Simulation summary

Compound	Symmetry	observed	Method	Band gap E_g including spin-orbit coupling (r2SCAN) [eV]
monoclinic Bi4Sc2Sr3	C2/m	-	r²SCAN + SOC	0.24
Na2TlAlO4	I-4	-	r²SCAN + SOC	2.01
triclinic InRb6P3	P1	-	r²SCAN + SOC	1.02
rhombohedral SnCaF6	R-3	-	r²SCAN + SOC	6.69
monoclinic PdPBr3	C2/m	-	r²SCAN + SOC	1.38
monoclinic C6H6Au2N4Sn	C2/c	-	r²SCAN + SOC	2.08
monoclinic Sr3Se2O6Cl2	C2	-	r²SCAN + SOC	4.69
triclinic Zr3Y4O12	P-1	-	r²SCAN + SOC	4.71
rhombohedral Na2HfB2O6	R-3	-	r²SCAN + SOC	5.48
monoclinic MgLiRbO2	C2/m	-	r²SCAN + SOC	4.10
tetragonal NH4KI2	I41/amd	-	r²SCAN + SOC	3.98
trigonal cesium aluminum molybdate	P-3m1	-	r²SCAN + SOC	4.36
triclinic C10H10N2O8S2Zn	P-1	-	r²SCAN + SOC	2.79
rhombohedral SrRaSe2	R-3m	-	r²SCAN + SOC	2.39
monoclinic AlSc2Na3O6	C2/m	-	r²SCAN + SOC	4.85
monoclinic Bi2K3CsO5	Cm	-	r²SCAN + SOC	3.12
KSn2Cl5	I4/mcm	-	r²SCAN + SOC	3.13
rhombohedral Na3LiMo2O8·6H2O	R3c	-	r²SCAN + SOC	5.12
rhombohedral MgGeTe2	R-3m	-	r²SCAN + SOC	0.38
monoclinic ScCsH2As2O8	P21/c	-	r²SCAN + SOC	4.79
monoclinic TlLiNaF5	C2/c	-	r²SCAN + SOC	3.86
C13H11ClF3NO2	P-1	-	r²SCAN + SOC	3.42
monoclinic Pb3Li2Se4	C2/m	-	r²SCAN + SOC	0.93
orthorhombic GaTl2Br3	Immm	-	r²SCAN + SOC	1.84
tetragonal Bi3CaO4Br3	I4mm	-	r²SCAN + SOC	0.99
monoclinic SnZnKRb	P21/m	-	r²SCAN + SOC	0.52
trigonal InAcTeO6	P-31c	-	r²SCAN + SOC	3.41
C3H3CsN2O3S	P21/c	-	r²SCAN + SOC	4.96
monoclinic PHSF2	P21/c	-	r²SCAN + SOC	4.86
cubic GaAuZr	F-43m	-	r²SCAN + SOC	0.66
ottemannite Sn2S3	Pnma	band gap 1.1 eV (single crystal, 300 K, indirect, XPS and IPES)	r²SCAN + SOC	0.83
PtGeS4	P2/m	-	r²SCAN + SOC	1.29